Computed values

Q: What does hybrid DFT (HSE06) give for orthorhombic Ag₂MgGeSe₄ (Fmm2, orthorhombic)?
A: The median of the optical transition energies is 6.010 eV and the ΔE relative to the I4̄ configuration is 19.46 meV per atom.

Q: What does hybrid DFT (HSE06) give for trigonal PtNbS₃Se (P3m1, trigonal)?
A: The near-Fermi-level density of states (DOS, window half-width ≈ 0.2 eV) is 0.320 states/eV per atom.

Q: What does HSE06+D3 give for cinnabar (HgS) (P3221) (at 0.5 GPa)?
A: The dilatation ΔV/V is -3.213 %.

Q: What does PET-OMat-S (machine-learned potential) give for Fe4CoMn3B4 (Amm2)?
A: The atomic volume is 8.9 Å³/atom.

Q: What does DFT (r2SCAN) give for rhombohedral AlCdSbSe (R3m, rhombohedral)?
A: The E_f is -0.54 eV/atom.

Task: estimate the hybrid DFT (HSE06) result for hexagonal Al₆Ga₂Mn (P6̄2m, hexagonal) (P6̄2m-ordered, unlike-pair fraction 0%).
Answer: near-Fermi-level density of states (DOS, window half-width ≈ 0.4 eV) 0.255 states/eV per atom

Q: What does DFT (r2SCAN) give for cubic Ir₃SmB (Pm3̄m, cubic) (+0.75% (001) biaxial strain)?
A: The atomic volume is 15.4 Å³/atom.

Task: estimate the DFT-PBEsol result for orthorhombic Pb₂SrBa₃O₈ (Amm2, orthorhombic) (remark: doubtful).
Answer: harmonic mean of the directional hole effective masses 1.822 m_0

Q: What does AM05 give for TaFe4Hg (F-43m) (on the lattice of TaFe4Zn)?
A: The calculated band-gap energy is 0.00 eV.

Q: What does WC give for cubic CoPO (P2₁3, cubic)?
A: The E_f is -1.06 eV/atom.

Q: What does LAK give for orthorhombic HfSiC₂ (Pmc2₁, orthorhombic) (remark: doubtful: it includes the strain energy of another functional's geometry)?
A: The E_f is -0.24 eV/atom.

Task: estimate the DFT (LDA) result for trigonal VTiHfTe₆ (P3m1, trigonal) (+1.6% biaxial (0001) strain at constant perpendicular cell length).
Answer: near-Fermi-level density of states (DOS, window half-width ≈ 0.2 eV) 0.596 states/eV per atom, degree of spin polarisation around EF 43.58 % and maximum site-projected spin moment 1.353 Bohr magnetons